At the transition-state theory on HSE06//r2SCAN+rVV10 with r2SCAN+rVV10's prefactor level, the Ta monomer on monolayer WS2 (remark: the same calculation in r2SCAN+rVV10 missed its lab check on barriers; the adatom is metastable, as it's lower once it enters or rearranges the surface) shows a surface-diffusion hop rate per path, lowest-barrier direction, 25 °C of 48 s⁻¹, a surface-diffusion hop rate per path, lowest-barrier direction, 100 °C of 8200 s⁻¹, a surface-diffusion hop rate per path, lowest-barrier direction, 250 °C of 2.8e+06 s⁻¹ and a surface-diffusion hop rate per path, lowest-barrier direction, 400 °C of 7.3e+07 s⁻¹.
According to RPBE on r2SCAN geometries, the recoil ejection of HfCl3 from the surface of amorphous HfO2 with 6.7 OH per nm², then modified (added HCl: 5.0 per nm²) (collective kick of the HfCl3 unit (shared ligands in) along the surface normal, outward, 4 Hf–O and 1 Cl–Hf bonds to the surface, Hf at −1.85 Å relative to the highest atom, 1.19 nm² cell, 0 K) (remark: not checked against measurements; a learned potential made the glass) has an E_removal (neutral HfCl3 to infinite separation, unrelaxed) of 11.31 eV.
At the r2SCAN + T-matrix level, iron incorporated on the silicon sublattice (Fe_Si) in 4H-CSi (polytype 4H, site Si_h, charge state 0) (remark: not checked against measurements) shows a first (lowest) phonon-scattering resonance frequency, from phase shifts, whether sharp or broad of 7.3 THz.
According to r²SCAN, a nitrogen interstitial defect (N_i) in hexagonal CW (space group P-6m2) (most stable, N replaces an C atom and kicks it out, 1 C around N, host C displaced off lattice sites, μ_N from NH3 decomposing to give off H2) (remark: not checked against measurements) has a solution energy without ZPE correction of 4.86 eV and a ZPE-corrected solution energy of 4.51 eV.
At the rev-vdW-DF2 level, the band of the Al-O stretch of OH bonded to two Al (3 modes per cell) at the reacting site after the step O-H* + HfCl4 → O-HfCl3* + HCl on hydroxylated α-Al2O3(0001) surface with 15.3 bridging OH groups per nm² (lateral cell size 1.4 nm²) (remark: not checked against measurements; the product may have lower forms; less sure, as it couples to atoms that were held) shows a surface-normal component of the infrared intensity per cell of 8.4 km/mol.
According to DD-r2SCAN, rhodium incorporated on the gallium sublattice (Rh_Ga) in zinc-blende AsGa (space group F-43m) (ground-state structure at each charge state q) has a trace of the relaxation volume tensor for q = +1, E_F at the VBM of -2.3 Å3, a charge-state +1 relaxation volume, Fermi level pinned to the conduction band edge of 15.9 Å3, a min. slope of formation energy vs. (001) biaxial tensile strain across orientational variants of the defect, q = +1, E_F = VBM of -22 meV/%, a max. slope of formation energy vs. (001) biaxial tensile strain across orientational variants of the defect, q = +1, E_F = VBM of 30 meV/%, a strain derivative of the defect formation energy for uniaxial stress along [110] (tensile strain positive), charge state +1, E_F at the VBM, minimum over defect orientations of -46 meV/% and a max. dE_f/dε over orientations (uniaxial stress ∥ [110], tensile ε > 0, q = +1, E_F = E_VBM) of 25 meV/%.
According to HSE06 on r2SCAN+rVV10 geometries, tetragonal P42/nmc HfO2 with Sc substituting 6.25% of the cation sites and charge-compensating vacancies on 1.56% of the O sites (coherent with the (111) plane of the polar phase at -3% biaxial strain, in its own most stable orientation, one SQS supercell (Hf30Sc2O63)) (remark: not checked against measurements; the tetragonal cell is distorted, and is tetragonal only on average) has a HOMO offset relative to the polar Pca2_1 film, with levels aligned at the anions of -0.12 eV and a CBM position referenced to the CBM of the polar Pca21 film, using anion alignment of 0.43 eV.
At the PBEsol on HSE06 geometries level, substitutional gold neighboring a vanadium interstitial defect in diamond cubic Si (space group Fd-3m) (charge -1, spin 3/2, about C3v symmetry, nucleus: V with 9 Si at 2.49 to 2.72 Å and 1 Au at 2.61 Å, part of the defect and with the most spin) (remark: transition-metal guests' couplings missed their lab check; sensitive to the k-mesh; rough, as it's sensitive to the k-mesh; the orbital term is left out, and may be large) shows an isotropic part of the ⁵¹V A tensor of 8.72 MHz and a ⁵¹V anisotropic hyperfine coupling constant b (A_∥ = A_iso + 2b) of -9.44 MHz.
According to PBEsol, the band of the O-H stretch of weakly hydrogen-bonded OH bonded to Si (the higher in wavenumber of 2 such; 2 modes per cell) at the reacting site before the step O-HfCl3* + O → O-HfOCl2* + Cl (earlier: HfCl4 binds at O-H and loses Cl as HCl) on α-cristobalite SiO2(101) with 4.9 single silanols per nm² (1.6 nm² cell) (remark: not checked against measurements; rough, from few k-points) has a sum of the two in-plane components of the infrared intensity per cell of 660 km/mol.
At the ωB97M-V//ωB97X-D3(BJ) level, the gas-phase dissociation MgPh2⁻ → MgPh⁻ + Ph (remark: not checked against measurements) shows a D(0 K) of 2.44 eV.
At the r²SCAN level, He migration by the interstitial mechanism in IrSi (space group Pnma) (on the way He takes a site of Si and pushes that atom out, at the highest saddle for diffusion along [010], He next to 4 Si and 6 Ir, host Si displaced off the lattice sites) shows a lower vibrational energy ħω of He perpendicular to the migration path (host atoms fixed) of 72 meV and a ħω of He (stiffer of two modes perpendicular to the path, fixed host) of 89 meV.
At the PBE0-D3(BJ)/SMD//B3LYP-D4 with 12 explicit outer waters level, the single-electron reduction of [Cu(C7H6N2)(H2O)5]²⁺ to [Cu(C7H6N2)(H2O)2]⁺ with dissociation of 3 H2O (aq) (ligand, in any protonation state: benzimidazole) (remark: the method's mean absolute error on like measurements is 0.19 V) shows a standard reduction potential vs. SHE of 0.39 V.
According to r²SCAN, nickel incorporated on the gallium sublattice (Ni_Ga) in zinc-blende GaP (spin state with total moment 3 μB for defect charge 0 and 2 μB for defect charge -1) (remark: such barriers missed their lab check, and real ones can be far lower) has a Marcus barrier height for hole trapping at the defect with charge -1 of 0.15 eV.
At the transition-state theory with Eckart tunneling on ωB97M-V//ωB97X-D3(BJ) level, the gas-phase protolysis WH2Cp2 + CH3CH2OH → WH(CH3CH2O)Cp2 + H2 (remark: this method missed its lab check on rates) shows a log10 of the per-collision reaction probability at 100 °C in the high-pressure limit of -36.7, a log10 of the per-collision reaction probability at 200 °C in the high-pressure limit of -30.2, a log10 of the per-collision reaction probability at 300 °C in the high-pressure limit of -25.9 and a log10 of the per-collision reaction probability at 400 °C in the high-pressure limit of -22.8.
At the r2SCAN on HSE06 geometries level, the aluminum–hydrogen complex (Al_Hf–H_i) in HfO4Zr (space group Pc) (polar orthorhombic phase, Hf and Zr in alternate (001) planes, charge +1, spin 1/2, about C1 symmetry, nucleus: O with 2 Zr at 2.13 to 2.33 Å and 2 Hf at 2.17 to 2.22 Å, 2.75 Å from the atom with the most spin) (remark: a lower, rearranged state exists) shows a C_Q(¹⁷O) of -1.52 MHz and a ∫(ρ↑ − ρ↓) dV over the atom's Voronoi cell of 0.022 electrons.
According to HSE06 on r2SCAN geometries, Al-site-doped AlP (F-43m) with 7.6×10²⁰ Be atoms per cm³ (3.12% of that sublattice) (periodically doped with neutral impurities, r2SCAN cell parameters from before doping, excluding SOC) (remark: this method missed its lab check) has an optical effective mass of the undoped host at the same hole concentration in the rigid-band approximation of 0.616 m_e and a ħω_p (unscreened, undoped host in the RBA, equal hole density) of 1.30 eV.
At the LAK with a full core hole on r2SCAN geometries level, a hydroxyl's O at interstitial H (charge +1) in amorphous In-Ga oxide (In:Ga = 1:1) (remark: such values missed their lab check; a learned potential made the glass; some sites include a lasting rearrangement of the glass) shows a maximum signed shift among 32 sites of the O K-edge NEXAFS onset from that of the same atom in the defect-free cell of 2.72 eV, a SD (1σ) of the shift in O K-edge XANES onset energy over 32 sites of 0.42 eV, a shift of the O K-edge absorption onset relative to the same atom without the defect, mean over the 5 sites bonded to 2 In of 2.23 eV, a mean shift of the O K-edge absorption onset for the 9 sites coordinated by 2 In and 1 Ga, relative to the same atom in the defect-free structure of 1.96 eV, a shift of the O K-edge absorption onset relative to the same atom without the defect, mean over the 5 sites bonded to 3 In of 2.22 eV and a mean shift of the O K-edge absorption onset for the 9 sites coordinated by 1 In and 1 Ga, relative to the same atom in the defect-free structure of 1.72 eV.
According to PBEsol, a-Al3V (quenched from the melt, started from a ferromagnetic spin configuration) (remark: a learned potential made the glass) has a mean absolute magnetic moment per atom of 0.00 μ_B and a largest magnitude of a site magnetic moment of 0.21 μ_B.
According to r²SCAN, diffusion of C along the Σ3 (111) symmetric tilt grain boundary with a [1-10] tilt axis in bcc Ta (remark: this method missed its lab check) has an interstitial C E_m ∥ [1-10] of 2.33 eV and an interstitial C E_m ∥ [11-2] of 2.33 eV.
According to PBE0-D3(BJ) on r2SCAN+rVV10 geometries, the reaction Ge-Se + HCl → Ge-Cl + H-Se of one molecule with one Ge-Se bond in a-GeSe (one typical 2.4 Å bond, attacked Ge coordination: 2 Se + 2 Ge, leaving Se coordination: 2 Ge, angle at leaving Se: 96°) (remark: not checked against measurements; a learned potential made the glass) has a pre-reactive complex energy relative to the separated reactants (free molecule and empty glass) of -0.03 eV.
According to TASK, an O vacancy near the interface of HfSiO4 on Si(001) (1.2 Å into the amorphous HfSiO4 from interface 2, the lower (001) face of Si against HfSiO4, at a site bonded to 1 Hf + 1 Si) (remark: one site in one model; shallow levels aren't counted) has a most stable charge state over the full Si bandgap of 0.00 e.
At the harmonic transition-state theory on rev-vdW-DF2 level, the splitting of surface-bound Si3H8 into surface-bound SiH3SiHSiH3 and one hydrogen adatom on the Si termination of C54-TiSi2(111) precovered with N(CH3)2 at an areal density of 3.7 nm⁻² (simulation cell of 1.36 nm² in the surface plane) (remark: this method missed its lab check on clean surfaces' barriers; the layer rearranges into a higher form than its reference, and a lower one may exist; any barrier to entering the layer is left out) shows a log10 of the probability of reaction per impinging gas molecule at 300 °C, provided the layer does not block it of -7.1.
According to r²SCAN, a Ga atom (bonded to 4 O; 2.08 Å from the defect) at an O vacancy with one H 3.9 Å away (charge -1; as H on metal; the missing O was bonded to 1 In, 2 Ga and 1 Zn; the metals nearest to the vacant site are Zn at 1.5 Å, Ga at 1.8 Å, Ga at 2.1 Å, Zn at 2.6 Å and In at 3.6 Å) in non-crystalline In–Ga–Zn oxide with [In]:[Ga]:[Zn] = 2:3:1 (remark: not checked against measurements; a learned potential made the glass; metals trap two of the electrons, and in HSE06 such forms are almost never as stable as charge +1; without the cell's charged background, about 0.2 eV higher per unit of positive charge; with the core hole its sign may differ) has an initial-state Ga 1s binding energy relative to the average for gallium in the defect-free film of -0.12 eV and an initial-state Ga 1s core-level binding energy shift relative to the same atom in the defect-free structure of -0.23 eV.
According to r2SCAN+rVV10, Si(OEt)4 adsorbed on bare θ-TaN(0001), ending in Ta (molecular adsorption, coverage 1.12 nm⁻²) (remark: the surface is metastable, as it has a lower form; at best metastable, as a reacted form is lower in r2SCAN+rVV10) has a net charge of the adsorbed species by Bader partitioning of -1.32 e and a work function change upon adsorption of -2.10 eV.